Simulation summary

Crystal, Symmetry, Case, Method, Remark, Result
GaN(0001)–Al2SiO5 interface structure, -, N atom (bonded to 1 Ge at 1.80 Å and 3 Ga at 2.00 to 2.08 Å; bonded to the added Ge; 1.5 Å into the GaN from the interface at the Ga face (0001) of GaN) at a Ga dangling bond (backed by three N) with Ge in place of the Ga (charge +2; 1.3 Å into the GaN from the interface at the Ga face (0001) of GaN) in a stack, HSE06 ΔSCF, atoms' shifts narrowly missed their lab check; one small model of the interface, N 1s core-level shift (CLS) from the mean binding energy inside the GaN in the absence of the defect 1.91 eV
Ru(0001) with 1 ML of H in fcc sites, -, "N atom (in a molecule with no bond to the surface; bonded to 2 C and Si; one of 2 alike) of intact adsorbed SiMe2(NMe2)2, areal coverage of 0.99 per square nanometer", PBEsol ΔSCF on r2SCAN+rVV10 geometries, "not checked against measurements; at best metastable, as a reacted form is lower; the hole is probably overscreened in this small cell", "E_B(N 1s) + Φ(adsorbate-free surface) − E_B(N 1s, N bonded to 2 C and Si in SiMe2(NMe2)2 gas) -0.50 eV"
Si3N4/Al0.25Ga0.75N stack with interfaces on the polar Al0.25Ga0.75N faces, -, N atom (bonded to 1 H at 1.02 Å and 2 Si at 1.75 to 1.81 Å; 2.7 Å from the defect's centre; 2.2 Å into the amorphous Si3N4 from the interface at the N face (000-1) of Al0.25Ga0.75N) at an N vacancy (charge 0; spin moment 1 μB; 3.7 Å into the amorphous Si3N4 from the interface at the N face (000-1) of Al0.25Ga0.75N) in a stack, r2SCAN ΔSCF on HSE06 geometries, atoms' shifts narrowly missed their lab check; one small model of the interface; the mean of any spin-split line; the carrier is trapped on other atoms nearby; includes this model's interface dipole, N 1s core-level shift (CLS) from the mean binding energy inside the Al0.25Ga0.75N in the absence of the defect 0.60 eV
adsorbate-free Si(100) with buckled Si-Si dimers in a p(2×2) arrangement, -, "N atom (in C2H6N; bonded to 2 C, and to Si of the surface) of reacted Ta(NMe2)5 (split into C6H18N3Ta (on Si) and 2 × C2H6N (on Si)), areal coverage of 0.85 per square nanometer", r2SCAN ΔSCF on r2SCAN+rVV10 geometries, not checked against measurements; other products may be lower, "N 1s binding energy shift with respect to N bonded to 2 C and Ta in gaseous pentakis(dimethylamido)tantalum, average of 5 such atoms 0.54 eV; initial-state part of the N 1s shift relative to N bonded to 2 C and Ta in gaseous Ta(NMe2)5, a mean over 5 such atoms 1.77 eV; screening contribution to the N 1s binding-energy shift relative to N bonded to 2 C and Ta in pentakis(dimethylamido)tantalum vapour, averaged over 5 such atoms -1.23 eV"
Si3N4/Si(001) stack, -, N atom (bonded to 3 Si at 1.72 to 1.78 Å; 4.2 Å from the defect's centre; 0.3 Å into the amorphous Si3N4 from the interface) at a Si vacancy (charge -1; spin moment 1 μB; 3.8 Å into the Si from the interface) in a stack, r2SCAN ΔSCF on HSE06 geometries, atoms' shifts narrowly missed their lab check; one small model of the interface; the mean of any spin-split line; atoms move off their sites, N 1s core-level shift (CLS) referenced to the same atom in the defect-free cell -0.41 eV
Si4O5N2/Si(001) stack, -, N atom (bonded to 1 B at 1.51 Å and 2 Si at 1.74 to 1.77 Å; bonded to the added B; 2.8 Å into the amorphous Si4O5N2 from the interface) at a Si dangling bond (backed by two N and one O) with B in place of the Si (charge 0; 4.0 Å into the amorphous Si4O5N2 from the interface) in a stack, r2SCAN ΔSCF on HSE06 geometries, atoms' shifts narrowly missed their lab check; one small model of the interface, ΔE_B(N 1s) referenced to the average line position inside the a-Si4O5N2 layer without the defect 0.09 eV
wurtzite AlN, -, "Mg_{Al}-Hf_{Al} pair, charge 0, atom: N with 2 Al at 1.86 Å, 1 Hf at 1.98 Å and 1 Mg at 2.07 Å, 2.0 Å from the defect", r2SCAN ΔSCF, such values missed their lab check, "N 1s core-level shift (CLS) referenced to the ideal bulk crystal -0.36 eV; N 1s BE shift due to initial-state effects, relative to the perfect lattice -0.13 eV; final-state relaxation contribution to the N 1s BE shift from the perfect-lattice value -0.23 eV"
bare β-Si3N4(0001), -, "N atom (in C8H19N2Si; bonded to C and Si, and to Si of the surface; N-C 1.49 Å, N-Si 1.75 Å, N-surface Si 1.71 Å) of reacted SiH2(NHtBu)2 (split into C8H19N2Si (on N and Si), H (on Si) and 2 × H (on N)), coverage 0.67 per nm²", r2SCAN ΔSCF on r2SCAN+rVV10 geometries, "not checked against measurements; the surface is metastable, as it has a lower form; other products may be lower", "core-level N 1s binding-energy shift (relative to N bonded to H, C and Si in gaseous SiH2(NHtBu)2) -0.56 eV; initial-state part of the N 1s shift (relative to N bonded to H, C and Si in gaseous SiH2(NHtBu)2) 1.02 eV; final-state (screening) part of the N 1s shift (relative to N bonded to H, C and Si in gaseous SiH2(NHtBu)2) -1.58 eV"
α-quartz SiO2(0001) with a geminal silanol surface concentration of 9.7 × 10¹⁴ cm⁻², -, "N atom (in C6H20AlN3; bonded to H, 2 C and Al; donating an H bond to O; N-C 1.48 Å, N-Al 1.99 Å) of reacted Al(NMe2)3 (turned into C6H20AlN3 (with H2 from the slab, on O)), areal coverage of 0.70 per square nanometer", PBEsol ΔSCF on r2SCAN+rVV10 geometries, not checked against measurements; other products may be lower, N 1s core-electron binding energy shift (ΔCEBE) from N bonded to 2 C and Al in an isolated Al(NMe2)3 molecule 2.90 eV
Al0.25Ga0.75N grown pseudomorphically on GaN(0001), -, N atom (bonded to 4 Ga at 1.94 to 1.96 Å; 3.2 Å from the defect's centre; 6.1 Å into the GaN from the interface at the N face (000-1) of GaN) at an N vacancy (charge 0; spin moment 1 μB; 6.2 Å into the GaN from the interface at the N face (000-1) of GaN) in a stack, r2SCAN ΔSCF on HSE06 geometries, atoms' shifts narrowly missed their lab check; one small model of the interface; the alloy is an ordered stand-in; the mean of any spin-split line, N 1s core-level shift (CLS) referenced to the same atom in the defect-free cell -0.14 eV
bare CoSi2(111) slab whose topmost trilayer is Si–Co–Si, -, "N atom (in C8H24N4Ta; bonded to 2 C and Ta, and to Si of the surface) of reacted Ta(NMe2)5 (split into C8H24N4Ta (on Co and Si) and C2H6N (on Si)), areal coverage of 0.91 per square nanometer", r2SCAN ΔSCF on r2SCAN+rVV10 geometries, not checked against measurements; other products may be lower, "core-level N 1s binding-energy shift (relative to N bonded to 2 C and Ta in gaseous Ta(NMe2)5, a mean over 5 such atoms, after adding the adsorbate-free surface's work function) 1.18 eV; initial-state part of the N 1s shift (relative to N bonded to 2 C and Ta in gaseous Ta(NMe2)5, a mean over 5 such atoms, after adding the adsorbate-free surface's work function) 3.10 eV; final-state (screening) part of the N 1s shift (relative to N bonded to 2 C and Ta in gaseous Ta(NMe2)5, a mean over 5 such atoms, after adding the adsorbate-free surface's work function) -1.92 eV"
Si3N4 on the polar faces of GaN, -, N atom (bonded to 2 Si at 1.63 to 1.65 Å with an angle of 117°; 2.7 Å from the defect's centre; 3.5 Å into the amorphous Si3N4 from the interface at the Ga face (0001) of GaN) at an N vacancy (charge -1; 5.1 Å into the amorphous Si3N4 from the interface at the Ga face (0001) of GaN) in a stack, PBEsol ΔSCF on HSE06 geometries, atoms' shifts narrowly missed their lab check; one small model of the interface; includes a wider rearrangement of the stack; atoms move off their sites; a lower structure may be missing, "N 1s core-level shift (CLS) referenced to the same atom in the defect-free cell -2.05 eV; initial-state component of the N 1s CLS vs. the same atom in the defect-free cell -1.68 eV; N 1s ΔBE, final-state part (with defect minus without, same atom) -0.37 eV"
C, Fd-3m, "Al on C's site next to N on C's site, charge -2, atom: N with 2 C at 1.36 Å and 1 Al at 1.68 Å, part of the defect", PBEsol ΔSCF on r2SCAN geometries, such values missed their lab check; one k-point can split like atoms by about 0.3 eV, N 1s core-level binding energy shift relative to substitutional N on the C site in charge state +1 -8.06 eV
Si3N4 with an overlayer of SiO2, -, N atom (bonded to 3 Si at 1.70 to 1.71 Å; 3.3 Å from the defect's centre; 5.6 Å into the amorphous Si3N4 from the other interface) at a Si dangling bond (backed by three N) (charge -1; 6.9 Å into the amorphous Si3N4 from the interface) in a stack, r2SCAN ΔSCF on HSE06 geometries, atoms' shifts narrowly missed their lab check; one small model of the interface, ΔE_B(N 1s) referenced to the average line position inside the a-Si3N4 layer without the defect -0.76 eV
bare W(110), -, "N atom (in C2H6N; bonded to 2 C, and to 2 W of the surface; one of 2 alike) of the adsorbed product of the step Ti(NMe2)3* → Ti(NMe2)2* + NMe2* (earlier: Ti(NMe2)4 dissociates at its bond to NMe2), coverage 0.88 per nm²", PBEsol ΔSCF on r2SCAN+rVV10 geometries, not checked against measurements; the product may have lower forms, N 1s binding energy shift with respect to N bound to 2 C and one Ti in gas-phase TDMAT (work function of the adsorbate-free surface added) 0.70 eV
TiN(001)/amorphous HfO2/TiN(001) with an excess of 5.2 O atoms nm⁻², -, N atom (bonded to 5 Ti at 2.06 to 2.10 Å; 3.0 Å from the defect's centre; 4.3 Å into the electrode from the electrode's other outer plane) at an N vacancy (4.3 Å into the electrode from the electrode's outer plane) in a stack, LAK ΔSCF on r2SCAN geometries, "atoms' shifts narrowly missed their lab check; one small model of the interface; the stack has a lower, rebuilt form; includes a wider rearrangement of the stack", N 1s core-level shift (CLS) referenced to the same atom in the defect-free cell -0.69 eV
monoclinic HfO2, -, "Sr_{Hf}-N_{O} pair, charge -1, on the O site with 3 Hf at 2.04 to 2.14 Å, atom: N with 1 O at 1.54 Å, 3 Hf at 2.05 to 2.56 Å and 1 Sr at 2.68 Å, part of the defect", r2SCAN ΔSCF, such values missed their lab check, N 1s core-level binding energy shift relative to substitutional N on the O site in charge state -1 2.65 eV; initial-state N 1s binding-energy shift with respect to the N_O defect with charge -1 2.27 eV; final-state screening term in ΔE_B(N 1s) relative to N_O(q = -1) 0.38 eV
hydroxylated m-ZrO2(-111) at a bridging OH coverage of 4.5 nm⁻², -, "N atom (bonded to 2 C and Zr; one of 2 alike) of intact adsorbed Zr(NEtMe)4, areal coverage of 0.75 per square nanometer", PBEsol ΔSCF on r2SCAN+rVV10 geometries, not checked against measurements; a bond of the surface opens, shift in nitrogen 1s binding energy from that of nitrogen bonded to 2 C and Zr in gaseous tetrakis(ethylmethylamino)zirconium -0.50 eV
non-crystalline Al2O3 carrying 7.2 OH per nm² of surface, -, "N atom (bonded to 2 C and Mo) of intact adsorbed Mo(NtBu)2(NMe2)2, areal coverage of 0.45 per square nanometer", PBEsol ΔSCF on r2SCAN+rVV10 geometries, "not checked against measurements; one small patch, and a learned potential made the glass; the surface is metastable, as it has a lower form; at best metastable, as a reacted form is lower; a bond of the surface opens", N 1s core-level shift (CLS) vs. N bonded to 2 C and Mo in gas-phase Mo(NtBu)2(NMe2)2 0.53 eV
bare Cu(111), -, "N atom (bonded to 2 C and Hf, and to Cu of the surface; one of 3 alike) of intact adsorbed HfCp(NMe2)3, coverage 0.67 per nm²", RPBE ΔSCF on r2SCAN+rVV10 geometries, not checked against measurements, "core-level N 1s binding-energy shift (relative to N bonded to 2 C and Hf in gaseous HfCp(NMe2)3, a mean over 3 such atoms, after adding the adsorbate-free surface's work function) 0.36 eV"
SiO2/Al0.25Ga0.75N stack with interfaces on the polar Al0.25Ga0.75N faces, -, N atom (bonded to 2 Al at 1.80 Å and 1 Ga at 1.85 Å; 0.0 Å from the defect's centre; 1.1 Å into the Al0.25Ga0.75N from the interface at the N face (000-1) of Al0.25Ga0.75N) at an N dangling bond (backed by two Al and one Ga) (charge -1; 1.1 Å into the Al0.25Ga0.75N from the interface at the N face (000-1) of Al0.25Ga0.75N) in a stack, PBEsol ΔSCF on HSE06 geometries, atoms' shifts narrowly missed their lab check; one small model of the interface, "N 1s core-level shift (CLS) from the mean binding energy inside the Al0.25Ga0.75N in the absence of the defect -1.94 eV; ΔE_init(N 1s) relative to the mean binding energy inside defect-free Al0.25Ga0.75N -2.24 eV; ΔE_B(N 1s), final-state component, referred to the average line inside the Al0.25Ga0.75N in the defect-free structure 0.30 eV"
hydroxyl-covered anatase TiO2(001) with a terminal OH density of 4.7 × 10¹⁴ cm⁻², -, "N atom (in C9H24N3Ti; bonded to 2 C and Ti; one of 3 alike) of the adsorbed product of the step O-H* + Ti(NEtMe)4 → O-Ti(NEtMe)3* + HNEtMe, areal coverage of 0.78 per square nanometer", HSE06 ΔSCF on r2SCAN+rVV10 geometries, not checked against measurements; the real surface's full reconstruction is left out; the product may have lower forms, core-level N 1s binding-energy shift (relative to N bonded to 2 C and Ti in gaseous Ti(NEtMe)4) 0.18 eV